{"compound": "R-3 CaSnO3(01-12) on P-1 Nb2Se9(010)", "method": "r2SCAN+rVV10", "work of separation [J/m²]": 0.73, "shortest distance across [Å]": 1.88, "interface dipole [eV]": -1.08}
{"compound": "cubic NaCl(110)/hexagonal MoTe2(0001) interface", "method": "r2SCAN+rVV10", "work of separation [J/m²]": 0.24, "shortest distance across [Å]": 3.39, "interface dipole [eV]": 0.20}
{"compound": "Fm-3m Be2C(111) on F-43m CdTe(111)B", "method": "r2SCAN+rVV10", "work of separation [J/m²]": 0.56, "shortest distance across [Å]": 2.32, "interface dipole [eV]": -0.59}
{"compound": "tetragonal ZnF2(101)/cubic CrN(100) interface", "method": "r2SCAN+rVV10", "work of separation [J/m²]": 1.45, "shortest distance across [Å]": 2.01, "interface dipole [eV]": 0.63}